Calculated properties

With harmonic transition-state theory on optB88-vdW//rev-vdW-DF2, we obtain for the bond-breaking step Ir(CH2CHCH2)3* → Ir(CH2CHCH2)2(CH2CCH2)* + hydrogen adatom on iridium (111) with a preadsorbed CH2CHCH2 density of 3.1 nm⁻² (slab cell with a surface area of 1.61 nm²) (remark: the same calculation in rev-vdW-DF2 missed its lab check on clean surfaces' barriers; may be too fast, as any rise to the separated fragments isn't counted) a base-10 logarithm of the forward reaction rate constant in s⁻¹ at 200 °C of 7.2, a base-10 logarithm of the forward reaction rate constant in s⁻¹ at 300 °C of 8.3 and a base-10 logarithm of the forward reaction rate constant in s⁻¹ at 400 °C of 9.2.
Calculations on the reaction AlH2(acac)* → AlH(acac)* + H* on Al/Ru-terminated RuAl(110) (acac: acetylacetonate) with harmonic transition-state theory on rev-vdW-DF2 (remark: this method missed its lab check on barriers) yield a base-10 logarithm of the forward reaction rate constant in s⁻¹ at 200 °C of 12.1, a base-10 logarithm of the forward reaction rate constant in s⁻¹ at 300 °C of 12.3, a base-10 logarithm of the forward reaction rate constant in s⁻¹ at 400 °C of 12.5 and a log10 of the reaction probability per gas-surface collision at 300 °C of 0.0.
With harmonic transition-state theory on rev-vdW-DF2, we obtain for the CH3C(O)CHC(CH2)O* + O* → CH2C(O)CHC(CH2)O* + OH* step on the (100) surface of Rh (remark: this method missed its lab check on barriers; a lower path, on which other bonds change too, may exist) a base-10 logarithm of the per-site forward rate constant in s⁻¹ at 200 °C and unit coverages of 4.4, a base-10 logarithm of the per-site forward rate constant in s⁻¹ at 300 °C and unit coverages of 5.9, a base-10 logarithm of the per-site forward rate constant in s⁻¹ at 400 °C and unit coverages of 6.9 and a base-10 logarithm of the per-site reverse rate constant in s⁻¹ at 300 °C and unit coverages of 2.3.
Calculations on surface decomposition of CH3C(CH)O* to CH3CCH* + O* on the Al termination of NiAl(100) with harmonic transition-state theory on r²SCAN+rVV10//rev-vdW-DF2 (remark: the same calculation in rev-vdW-DF2 missed its lab check on barriers; the surface itself rearranges) yield a base-10 logarithm of the forward reaction rate constant in s⁻¹ at 200 °C of 4.2, a base-10 logarithm of the forward reaction rate constant in s⁻¹ at 300 °C of 5.5, a base-10 logarithm of the forward reaction rate constant in s⁻¹ at 400 °C of 6.5 and a base-10 logarithm of the per-site reverse rate constant in s⁻¹ at 300 °C and unit coverages of -0.2.
Calculations on Mo(CO)6* → Mo(CO)5* + CO* on tetragonal MoSi2(112) (Si-terminated) with 19.4 Mo/nm² preadsorbed (slab cell with a surface area of 1.65 nm²) with harmonic transition-state theory on RPBE//rev-vdW-DF2 (remark: an adsorbed state may be short-lived; only an estimate, as no saddle converged; may be too fast, as any rise to the separated fragments isn't counted) yield a base-10 logarithm of the forward reaction rate constant in s⁻¹ at 200 °C of 11.1, a base-10 logarithm of the forward reaction rate constant in s⁻¹ at 300 °C of 11.3 and a base-10 logarithm of the forward reaction rate constant in s⁻¹ at 400 °C of 11.4.
With harmonic transition-state theory on r²SCAN+rVV10//rev-vdW-DF2, we obtain for the reaction CH3CH2I* → CH2CH2I* + H* on Ru(0001) precovered with 1.3 hfac per nm² (1.59 nm² cell, hfac: hexafluoroacetylacetonate) (remark: the same calculation in rev-vdW-DF2 missed its lab check on clean surfaces' barriers; may be too fast, as any rise to the separated fragments isn't counted; a reactant or product has no intact minimum; further bonds break past the saddle) a base-10 logarithm of the forward reaction rate constant in s⁻¹ at 200 °C of 11.0, a base-10 logarithm of the forward reaction rate constant in s⁻¹ at 300 °C of 11.4 and a base-10 logarithm of the forward reaction rate constant in s⁻¹ at 400 °C of 11.7.
With harmonic transition-state theory on r²SCAN+rVV10//rev-vdW-DF2, we obtain for the reaction AlH(acac)* → Al(acac)* + H* on Al/Cu-terminated η2-CuAl(001) (axes b < c < a) (acac: acetylacetonate) (remark: the same calculation in rev-vdW-DF2 missed its lab check on barriers) a base-10 logarithm of the forward reaction rate constant in s⁻¹ at 200 °C of 1.2, a base-10 logarithm of the forward reaction rate constant in s⁻¹ at 300 °C of 3.3, a base-10 logarithm of the forward reaction rate constant in s⁻¹ at 400 °C of 4.8 and a base-10 logarithm of the per-site reverse rate constant in s⁻¹ at 300 °C and unit coverages of 9.5.
Calculations on the reaction HfCpCl3* → Hf(cyclo[CCHCHCHCH])Cl3* + H* on Si-terminated HfSi(210) (axes b < c < a) with harmonic transition-state theory on r²SCAN+rVV10//rev-vdW-DF2 (remark: the same calculation in rev-vdW-DF2 missed its lab check on barriers; the barrier may be too low, as DFT didn't follow the whole path) yield a base-10 logarithm of the forward reaction rate constant in s⁻¹ at 200 °C of 5.2, a base-10 logarithm of the forward reaction rate constant in s⁻¹ at 300 °C of 6.6, a base-10 logarithm of the forward reaction rate constant in s⁻¹ at 400 °C of 7.6 and a log10 of the reaction probability per gas-surface collision at 300 °C of 0.0.
With harmonic transition-state theory on RPBE//rev-vdW-DF2, we obtain for the reaction Hf(N(CH3)2)CpN* → HfCpN* + N(CH3)2* on Hf/N-terminated HfN(100) a base-10 logarithm of the forward reaction rate constant in s⁻¹ at 200 °C of -0.9, a base-10 logarithm of the forward reaction rate constant in s⁻¹ at 300 °C of 1.6, a base-10 logarithm of the forward reaction rate constant in s⁻¹ at 400 °C of 3.3 and a base-10 logarithm of the per-site reverse rate constant in s⁻¹ at 300 °C and unit coverages of 4.2.
With harmonic transition-state theory on optB88-vdW//rev-vdW-DF2, we obtain for surface decomposition of MoBr4* to MoBr3* + Br* on the Si termination of Mo5Si3(110) (remark: the same calculation in rev-vdW-DF2 missed its lab check on barriers; it probably has a faster way to split; no saddle was found on the path) a base-10 logarithm of the forward reaction rate constant in s⁻¹ at 200 °C of 8.5, a base-10 logarithm of the forward reaction rate constant in s⁻¹ at 300 °C of 9.3, a base-10 logarithm of the forward reaction rate constant in s⁻¹ at 400 °C of 9.9, a base-10 logarithm of the per-site reverse rate constant in s⁻¹ at 300 °C and unit coverages of -8.5 and a log10 of the reaction probability per gas-surface collision at 300 °C of 0.0.
With harmonic transition-state theory on rev-vdW-DF2, we obtain for the bond-breaking step HCHO* → HCO* + hydrogen adatom on molybdenum (110) with a preadsorbed CH2CHCHCH2 density of 1.8 nm⁻² (slab cell with a surface area of 1.12 nm²) (remark: this method missed its lab check on clean surfaces' barriers; the layer has a lower arrangement that the search missed) a base-10 logarithm of the forward reaction rate constant in s⁻¹ at 200 °C of 10.0, a base-10 logarithm of the forward reaction rate constant in s⁻¹ at 300 °C of 10.6, a base-10 logarithm of the forward reaction rate constant in s⁻¹ at 400 °C of 11.0 and a base-10 logarithm of the per-site reverse rate constant in s⁻¹ at 300 °C and unit coverages of 4.6.
With harmonic transition-state theory on optB88-vdW//rev-vdW-DF2, we obtain for Zr(CH3)Cl3* → ZrCl3* + CH3* on D0₂₃ ZrAl3(110) (Al-terminated) (remark: the same calculation in rev-vdW-DF2 missed its lab check on barriers; the saddle has no imaginary mode on a rigid slab) a base-10 logarithm of the forward reaction rate constant in s⁻¹ at 200 °C of 7.0, a base-10 logarithm of the forward reaction rate constant in s⁻¹ at 300 °C of 8.3, a base-10 logarithm of the forward reaction rate constant in s⁻¹ at 400 °C of 9.2 and a base-10 logarithm of the per-site reverse rate constant in s⁻¹ at 300 °C and unit coverages of 10.8.
Calculations on the reaction NH3* → NH2* + H* on Al/Co-terminated CoAl(110) precovered with 6.6 Al(CH3) per nm² (0.91 nm² cell) with harmonic transition-state theory on RPBE//rev-vdW-DF2 (remark: the layer rearranges into a higher form than its reference, and a lower one may exist; the reactant is unbound in this method, so this means little) yield a base-10 logarithm of the forward reaction rate constant in s⁻¹ at 200 °C of -0.1, a base-10 logarithm of the forward reaction rate constant in s⁻¹ at 300 °C of 2.1 and a base-10 logarithm of the forward reaction rate constant in s⁻¹ at 400 °C of 3.7.
With harmonic transition-state theory on RPBE//rev-vdW-DF2, we obtain for AlI3* → AlI2* + I* on Al3Ti(110), Al-terminated, 8.6 CH3 nm⁻² precoverage (slab cell with a surface area of 1.4 nm²) (remark: the layer has a lower arrangement that the search missed; the layer is metastable; only an estimate, as no saddle converged; may be too fast, as any rise to the separated fragments isn't counted; the reactant is unbound in this method, so this means little) a base-10 logarithm of the forward reaction rate constant in s⁻¹ at 200 °C of -32.0, a base-10 logarithm of the forward reaction rate constant in s⁻¹ at 300 °C of -24.2 and a base-10 logarithm of the forward reaction rate constant in s⁻¹ at 400 °C of -18.7.
Calculations on the reaction Co(iPr-amd)2* + O* → Co(iPr-amd)* + CH3CH(CH3)NC(CH3)(O)NCH(CH3)CH3* on Co(0001) (iPr-amd: N,N'-diisopropylacetamidinate) with harmonic transition-state theory on rev-vdW-DF2 (remark: this method missed its lab check on barriers; close to its periodic image, so may depend on the cell's size; the barrier may be too low, as DFT didn't follow the whole path; the barrier may be far too high, as the path may not begin at the reactant's lowest pose; only an estimate, as no saddle converged) yield a base-10 logarithm of the per-site forward rate constant in s⁻¹ at 200 °C and unit coverages of -15.7, a base-10 logarithm of the per-site forward rate constant in s⁻¹ at 300 °C and unit coverages of -11.4, a base-10 logarithm of the per-site forward rate constant in s⁻¹ at 400 °C and unit coverages of -8.4 and a base-10 logarithm of the per-site reverse rate constant in s⁻¹ at 300 °C and unit coverages of -3.1.
With harmonic transition-state theory on RPBE//rev-vdW-DF2, we obtain for CHCN_ad → CH_ad + CN_ad on NiSi(010) (Ni/Si-term., b < a < c) a base-10 logarithm of the forward reaction rate constant in s⁻¹ at 200 °C of 1.6, a base-10 logarithm of the forward reaction rate constant in s⁻¹ at 300 °C of 3.6, a base-10 logarithm of the forward reaction rate constant in s⁻¹ at 400 °C of 4.9 and a base-10 logarithm of the per-site reverse rate constant in s⁻¹ at 300 °C and unit coverages of 2.5.
With harmonic transition-state theory on rev-vdW-DF2, we obtain for the elementary step CHCHCC* + * → C2H2* + C2* on Al-terminated Ni2Al3(10-11) (remark: this method missed its lab check on barriers) a base-10 logarithm of the forward reaction rate constant in s⁻¹ at 200 °C of 0.2, a base-10 logarithm of the forward reaction rate constant in s⁻¹ at 300 °C of 2.6, a base-10 logarithm of the forward reaction rate constant in s⁻¹ at 400 °C of 4.2 and a base-10 logarithm of the per-site reverse rate constant in s⁻¹ at 300 °C and unit coverages of 4.4.
With harmonic transition-state theory on rev-vdW-DF2, we obtain for the reaction Pt(MeCp)(CH3)2* → Pt(CH3)2* + (MeCp)* on Pt(111) (remark: this method missed its lab check on barriers; an adsorbate's ring lies on the surface, and has nearly left its metal) a base-10 logarithm of the forward reaction rate constant in s⁻¹ at 200 °C of 10.3, a base-10 logarithm of the forward reaction rate constant in s⁻¹ at 300 °C of 10.9 and a base-10 logarithm of the forward reaction rate constant in s⁻¹ at 400 °C of 11.3.
With harmonic transition-state theory on RPBE//rev-vdW-DF2, we obtain for the cleavage of adsorbed SiHCl3 to adsorbed SiHCl2 plus adsorbed Cl on Ru/Si-terminated CsCl-type RuSi(110) precovered to 3.1 PF3 per nm² (slab cell with a surface area of 0.97 nm²) (remark: the path may rise further; only an estimate, as no saddle converged; the reactant is unbound in this method, so this means little) a base-10 logarithm of the forward reaction rate constant in s⁻¹ at 200 °C of -1.3, a base-10 logarithm of the forward reaction rate constant in s⁻¹ at 300 °C of 0.9 and a base-10 logarithm of the forward reaction rate constant in s⁻¹ at 400 °C of 2.5.
With harmonic transition-state theory on optB88-vdW//rev-vdW-DF2, we obtain for the splitting of surface-bound SiHCl3 into adsorbed SiHCl2 and one chlorine adatom on the silicon-terminated (110) face of Mo3Si precovered with 5.9 iodine atoms per square nanometer (slab cell with a surface area of 1.35 nm²) (remark: the same calculation in rev-vdW-DF2 missed its lab check on clean surfaces' barriers; the layer rearranges into a higher form than its reference, and a lower one may exist; only an estimate, as no saddle converged) a base-10 logarithm of the forward reaction rate constant in s⁻¹ at 200 °C of -10.6, a base-10 logarithm of the forward reaction rate constant in s⁻¹ at 300 °C of -6.8, a base-10 logarithm of the forward reaction rate constant in s⁻¹ at 400 °C of -4.1 and a decadic logarithm of the reactive sticking coefficient at 300 °C in the absence of blocking by the layer of -19.5.
With harmonic transition-state theory on RPBE//rev-vdW-DF2, we obtain for the dissociation step *SiH3SiHSiH2 → *SiH2SiH + *SiH3 on the (110) facet of CoSi2 terminated by both Co and Si (remark: the saddle is mainly another motion than the bond's breaking) a base-10 logarithm of the forward reaction rate constant in s⁻¹ at 200 °C of 11.1, a base-10 logarithm of the forward reaction rate constant in s⁻¹ at 300 °C of 11.3, a base-10 logarithm of the forward reaction rate constant in s⁻¹ at 400 °C of 11.4 and a base-10 logarithm of the per-site reverse rate constant in s⁻¹ at 300 °C and unit coverages of 5.0.
With harmonic transition-state theory on optB88-vdW//rev-vdW-DF2, we obtain for C2H2* → CHC* + H* on the Sc/Si-terminated ScSi(010) surface (lattice constants c < a < b) (remark: the same calculation in rev-vdW-DF2 missed its lab check on barriers) a base-10 logarithm of the forward reaction rate constant in s⁻¹ at 200 °C of 5.9, a base-10 logarithm of the forward reaction rate constant in s⁻¹ at 300 °C of 7.3, a base-10 logarithm of the forward reaction rate constant in s⁻¹ at 400 °C of 8.3, a base-10 logarithm of the per-site reverse rate constant in s⁻¹ at 300 °C and unit coverages of 5.8 and a log10 of the reaction probability per gas-surface collision at 300 °C of 0.0.